Calculated properties

## AgIrScZr (space group F-43m), neutral Ag on the Zr site, 32-atom supercell
HSE results
DOS within ~0.4 eV of EF: 0.535 states/eV per atom

## GaRh4Sc3 (space group R-3m), neutral Ga on the Sc site (14-fold site), 32-atom supercell
r2SCAN+SOC results
DOS within ~0.4 eV of EF: 0.336 states/eV per atom

## Au6BiSb3Sn2 (space group Amm2)
HSE results
DOS within ~0.4 eV of EF: 0.335 states/eV per atom
alloy formation enthalpy from the I4/mmm parent compounds Au3SnSb2 and Au3SnBi2: -0.597 meV/atom

## TaWO4 (space group Cm)
r²SCAN results
remark: doubtful: the average over energy may be far from the value at the Fermi level itself, and can even change the other way
DOS within ~0.4 eV of EF: 0.369 states/eV per atom